Simulation summary

low-density amorphous InGaZnO₄ (5.53 g/cm³), O atom (bonded to 1 In, 1 Ga and 1 Zn; 3.68 Å from the defect) at an O vacancy (charge 0; the missing O was bonded to 1 In, 1 Ga and 1 Zn; nearest metals Zn at 1.4 Å, Ga at 1.7 Å, In at 1.9 Å, Zn at 2.8 Å and Zn at 3.4 Å) by LAK on r2SCAN geometries (remark: such values missed their lab check; a learned potential made the glass) → ¹⁷O quadrupolar coupling constant C_Q 3.82 MHz